DFT results

r2SCAN run on triclinic Na₃InI₂Cl₄ in P1̄ finished: largest normal-mode wavenumber at the simulation cell's Brillouin-zone center = 232.0 cm^-1, ΔH_mix relative to Na₃InCl₆ (R3̄) and Na₃InI₆ (R3̄) = 20.57 meV atom⁻¹
r2SCAN run on Al2S3 in I41md finished: largest normal-mode wavenumber at the simulation cell's Brillouin-zone center = 541.8 cm^-1
PBEsol run on tetragonal La₄Sn₃PbO₄ in I4mm finished: largest normal-mode wavenumber at the simulation cell's Brillouin-zone center = 507.8 cm^-1, ΔH_mix relative to LaSnO (P4/nmm) and LaPbO (P4/nmm) = 2.021 meV atom⁻¹
HSE06 run on BaRa3F8 in Pm-3m finished: largest normal-mode wavenumber at the simulation cell's Brillouin-zone center = 306.8 cm^-1, ΔH_mix relative to RaF₂ (Fm3̄m) and BaF₂ (Fm3̄m) = 2.281 meV atom⁻¹
PBEsol run on monoclinic Cd₄SeS₂Te in Cm finished: largest normal-mode wavenumber at the simulation cell's Brillouin-zone center = 260.9 cm^-1
LDA run on Ge4TeSe7 in P3m1 finished: largest normal-mode wavenumber at the simulation cell's Brillouin-zone center = 257.2 cm^-1
PBEsol run on MgAlAsO in Pca21 finished: largest normal-mode wavenumber at the simulation cell's Brillouin-zone center = 592.3 cm^-1, direction-averaged hole mass m_h (harmonic mean) = 0.915 mₑ
r2SCAN run on tetragonal RbCsMgBr₄ in I4mm finished: largest normal-mode wavenumber at the simulation cell's Brillouin-zone center = 213.1 cm^-1